DFT results

Calculations on InGaSeTe (space group P-6m2) with optB88-vdW yield a ΔEf of -0.42 eV/atom.

Calculations on BaSr3Zr4O12 (space group P-42m) (+0.5% isotropic strain within the (001) plane) with HSE yield a computed bandgap energy of 5.05 eV.

Calculations on Fe8MnNi (space group P3m1) with PET-OMat-S (machine-learned potential) yield a bulk elastic modulus of 168 GPa.

Calculations on MnFeCo3Ni2Pd (space group C2/c) with PET-OMat-S (machine-learned potential) yield a bulk elastic modulus of 170 GPa.

Calculations on MnOs4Co2Pd (space group I4/mmm) with GGA-PBEsol (remark: without LO-TO splitting) yield an ω_max(Γ) of 262 cm-1.

With r²SCAN, we obtain for Ca2Fe2Pb2C (space group C2/m) (-1.5% biaxial strain in the (001) plane) a maximum distance from C to its first-shell neighbors of 1.743 Å and a strain along the (001) plane normal of 1.547 %.

Calculations on MgPbSSe (space group P-6m2) (+0.8% isotropic strain within the (0001) plane) with GW (G0W0@PBE) yield a computed smallest direct gap of 1.310 eV.

Calculations on C4H5N2O3P (space group P21/c) with r2SCAN+D3(BJ) (remark: doubtful) yield a reciprocal of the direction-averaged inverse hole effective mass of 2.856 mₑ.